Simulation summary

formula	system	functional	remark	reaction energy to the adsorbed products, relative to the separated reactants [eV]	overall energy change of reaction from isolated reactants to isolated products [eV]	ΔE_des (gaseous product) [eV]
amorphous Si3N4 with 4.3 NH2 and 4.3 NH per nm²	reaction NH2* + triazole → C2H2N3* + NH3 (triazole = 1,2,4-triazole), 1.16 nm² cell	r2SCAN+rVV10	not checked against measurements; its edge-sharing tetrahedra may be unusually reactive; one patch of a glass that a learned potential made; the slab has a lower form	-0.76	-0.29	0.46